DFT results

WC predicts that nickel monoboride [P63/mmc] (+3% equibiaxial strain in (0001), other strain components zero) has a calculated E_g of 0.0 eV. In experiments on unstrained NiB (Cmcm), the band gap is 0 eV (metallic, no gap). PBEsol predicts that Ga2AlP2As [P3m1] (on the lattice of In2AlP2As) has a calculated E_g of 0.4 eV. LDA gives Sr4GeBr4 [P-43m] (using the Ca4GeBr4 cell parameters) a calculated E_g of 0.2 eV. HSE06@PBE gives Cd3ZnS4 [Cm] (-2.4% uniaxial strain along [100]) a calculated E_g of 2.2 eV.